DFT results

- a Si vacancy near the interface of nitrided SiO2 on the polar faces of 4H-SiC, 1.3 Å into the 4H-SiC from interface 2, the C face, (000-1), of 4H-SiC against nitrided SiO2, at a site bonded to 2 C + 2 N: HSE06 (remark: one site in one model; includes a wider rearrangement of the stack; this method missed its lab check) ε_vert(0 → -1) − E_VBM of 4H-SiC 2.88 eV, reorganisation energy released in charge state -1 after vertical charge transition from 0 0.68 eV, ε_vert(-1 → 0) − E_VBM of 4H-SiC 1.49 eV, reorganisation energy released in charge state 0 after vertical charge transition from -1 0.71 eV, offset ΔQ of the potential energy minima in the configuration coordinate diagram, 0/-1 1.3 amu^½ Å